{"formula": "forsterite (Mg2SiO4)", "sg": "Pnma", "xc": "HSE06", "computed least direct gap [eV]": 6.70, "density [g/cm³]": 3.23, "energy above competing phases [meV/atom]": -31, "observed": "optical gap = 7.5 eV (forsterite, single crystal, onset of absorption, possibly excitonic, band gap may be higher, optical transmission), density = 3.222 g/cm³ (300 K)"}
{"formula": "K27Li5Si32", "sg": "P1", "xc": "HSE06", "computed least direct gap [eV]": 2.27, "density [g/cm³]": 1.70, "energy above competing phases [meV/atom]": 9}
{"formula": "rhombohedral rubidium tantalum oxide (RbTaO3)", "sg": "R3m", "xc": "HSE06", "computed least direct gap [eV]": 4.66, "computed band gap with spin-orbit coupling [eV]": 3.91, "density [g/cm³]": 7.88, "energy above competing phases [meV/atom]": 59}
{"formula": "tetragonal silver tantalum oxide (Ag3TaO4)", "sg": "P4122", "xc": "HSE06", "computed least direct gap [eV]": 2.50, "computed band gap with spin-orbit coupling [eV]": 2.17}